{"compound": "reaction MoCp(CO)2(NO)* + H* → Mo(CO)2(NO)* + CpH* on Mo(111)", "method": "rev-vdW-DF2", "remark": "the saddle is only one stage's, and another may be higher; DFT didn't follow the whole path", "length of the breaking Mo-C bond in the transition state [Å]": 2.60, "forming C-H bond distance at the TS [Å]": 1.18, "magnitude of the TS imaginary frequency with the slab atoms held fixed [1/cm]": 102, "transition-state net Bader charge of the adsorbate [e]": -3.25, "ZPE correction to Ea,fwd [eV]": 0.00}